Computed values

Crystal & Symmetry & Method & Remark & Result \\
\hline
Pd$_{3}$Ni$_{7}$ & C2/m & EAM (force field) & - & lowest optical phonon at the zone centre (negative if imaginary) 79.39 cm⁻¹ \\
ZnPb$_{4}$SSe$_{4}$ & I4/m & rSCAN & doubtful: it includes the strain energy of another functional's geometry & formation energy -0.6 eV per atom \\